Simulation summary

When Mn3CrSe4 in Pmn21 is calculated with r2SCAN, the maximum magnetic moment on an individual atom is 4.25 μ_B, the saturation magnetic polarisation Js is 0.06 T and the FM stabilisation energy against the most favourable competing order is -79 meV per magnetic atom.
When RbH2PO4 in P2/m, #10 is calculated with r2SCAN, the ΔHf is -1.38 eV per atom. Experiment gives RbH2PO4 (I-42d) a formation enthalpy of -1569.7 kJ/mol, or -2.0336 eV/atom (298 K).
We ran HSE06 on Cs2ThTeO6 in Fm-3m and found that its theoretical electronic band gap is 4.43 eV.
We ran PBE on K2NiP2 in Cmcm, #63 and found that its net magnetization is 0.00 μ_B/atom.
When PdCl2 in P42/nmc, #137 is calculated with r2SCAN+rVV10, the maximum magnetic moment on an individual atom is 1.09 μ_B, the saturation magnetic polarisation Js is 0.00 T and the FM stabilisation energy against the most favourable competing order is -19 meV per magnetic atom.
When CaSnN2 in R-3m, #166 is calculated with r2SCAN, the volume per atom is 13.1 Å^3/atom.
We ran r2SCAN+rVV10 on Ba2Mn2SnAs4 in P-4m2 and found that its theoretical min. direct gap is 0.35 eV.
When FeRuIrGa in F-43m is calculated with r2SCAN, the maximum magnetic moment on an individual atom is 3.31 μ_B, the saturation magnetic polarisation Js is 0.91 T, the unsigned degree of spin polarisation at EF is 59 % and the FM stabilisation energy against the most favourable competing order is 133 meV per magnetic atom.
When LiScZrO4 in P2/c is calculated with r2SCAN, the net magnetization is 0.00 μ_B/atom.
We ran HSE06 on K4ZnP2 in R-3m, #166 and found that its theoretical electronic band gap is 1.69 eV.
When Ca2Si in Fm-3m is calculated with r2SCAN+rVV10, the volume per atom is 30.3 Å^3/atom.
We ran r2SCAN+rVV10 on CsTl4BrF4 in P4mm, #99 and found that its volume per atom is 23.9 Å^3/atom.
When BaUF6 in C2 is calculated with r2SCAN (remark: the magnetic order is undecided), the net magnetization is 0.25 μ_B/atom.
When tetragonal LiInO2 is calculated with PBE0, the volume per atom is 10.9 Å^3/atom.
We ran r2SCAN on U5Ir3C in P63/mcm, #193 and found that its volume per atom is 20.3 Å^3/atom.
We ran r2SCAN+rVV10 on Sr2LaN2 in P63/mmc and found that its ΔHf is -1.06 eV per atom.
We ran DD-r2SCANH with spin-orbit coupling on Cs2Ta3I6Cl3 in R-3, #148 and found that its offset of the lowest direct gap above the band gap computed with DD-r²SCANH is 0.00 eV.
We ran r2SCAN on Mn2TiSn in Fm-3m, #225 and found that its net magnetization is 1.28 μ_B/atom.
We ran r2SCAN+rVV10 on FrSrSb in P-6m2, #187 and found that its density ρ is 4.58 g/cc and its DOS at EF is 0.008 per eV per atom.
We ran r2SCAN+U+rVV10 on Rb2AgFeCl6 in I4/mmm and found that its density ρ is 3.56 g/cc and its decomposition energy ΔEd (compound minus competing phases) is -23 meV atom⁻¹.
We ran optB86b-vdW on Bi2O3 in P4/nmm, #129 and found that its ΔHf is -1.24 eV per atom. As measured, Bi2O3 (bismite, P21/c) has a formation enthalpy of -137.4 kcal/mol, or -1.192 eV/atom.
When PdBrCl in P21/m, #11 is calculated with HSE06, the theoretical electronic band gap is 2.01 eV.
We ran HSE06 on ZnSiP2 in P-4m2 and found that its theoretical min. direct gap is 1.45 eV. Measurements on ZnSiP2 (I-42d) find a smallest direct gap of 2.96 eV (300 K, electroreflectance).
We ran r2SCAN on TeOF2 in P41, #76 and found that its ε∞ (r2SCAN) is 3.23.
When 6H-RbNiF3 (transition: Curie) is calculated with r2SCAN+U fit to orders, Monte Carlo, the Curie temperature from energy mapping is 106 K. In the lab, it shows a Curie temperature of 145 K.
When Ca3Tl in Fm-3m, #225 is calculated with r2SCAN+rVV10, the density ρ is 4.21 g/cc, the cohesive energy (E_coh) is 2.46 eV per atom and the DOS at EF is 0.783 per eV per atom.
We ran r2SCAN+rVV10 on KNb2O3N in Pmm2 and found that its ΔHf is -2.10 eV per atom.
We ran vdW-DF3-opt2 on Mg4O3(OH)2 in P-3m1 and found that its ΔHf is -2.42 eV per atom.
When IrSi3As3 in R3c, #161 is calculated with r2SCAN, the density ρ is 6.33 g/cc, the decomposition energy ΔEd (compound minus competing phases) is 82 meV atom⁻¹ and the cohesive energy (E_coh) is 4.52 eV per atom.
We ran r2SCAN+rVV10 on MnAlSb2O6 in P-1, #2 and found that its ΔHf is -2.07 eV per atom.
When Li3SbSe4 in P-42m, #111 is calculated with HSE06, the theoretical electronic band gap is 1.72 eV.
When CsLuHf2O6 in Cmcm is calculated with r2SCAN+rVV10, the density ρ is 7.30 g/cc, the decomposition energy ΔEd (compound minus competing phases) is 57 meV atom⁻¹ and the cohesive energy (E_coh) is 7.08 eV per atom.